Calculated properties

HfCrF$_6$ (space group I4/mmm), AFM, alternating (110) planes | HSEsol | largest on-site spin moment 3.757 μ_B